[DFT-r2SCAN] EuZnSn intermetallic (space group P63/mmc, No. 194): B_0 = 43 GPa
[DFT-r2SCAN] K4CaU3O12 (space group Im-3m): B_0 = 106 GPa
[DFT-PBE] thulium scandium sulfide TmScS3 (space group Pnma, No. 62): B_0 = 75 GPa
[DFT-r2SCAN] HfZrNi (space group Pnma): B_0 = 128 GPa
[DFT-r2SCAN] ThIrGe3 (space group I4mm): B_0 = 126 GPa
[DFT-r2SCAN] lutetium cobalt boride LuCoB4 (space group Cmmm, No. 65): B_0 = 227 GPa
[DFT-r2SCAN] silver palladium tin selenide AgPd2SnSe4 (space group R-3m, No. 166): B_0 = 81 GPa
[DFT-r2SCAN] Ru2TiIn (space group Fm-3m): B_0 = 210 GPa
[DFT-r2SCAN] LaNi2Be3 intermetallic (space group P6/mmm, No. 191): B_0 = 110 GPa
[DFT-r2SCAN] sodium lanthanum tin germanide Na3La3SnGe2 (space group P-62m, No. 189): B_0 = 45 GPa
[DFT-r2SCAN] Sc2Co2In intermetallic (space group P4/mbm, No. 127): B_0 = 91 GPa
[DFT-r2SCAN] lanthanum beryllium boride LaBeB (space group P63/mmc, No. 194): B_0 = 82 GPa
[DFT-r2SCAN] MgMn2Ru intermetallic (space group F-43m, No. 216): B_0 = 111 GPa
[DFT-r2SCAN] EuWB4 (space group Cmmm): B_0 = 203 GPa
[DFT-r2SCAN] Mg2PdPtTe2 (space group P-4m2): B_0 = 89 GPa
[DFT-PBE] L12 YPt3: B_0 = 170 GPa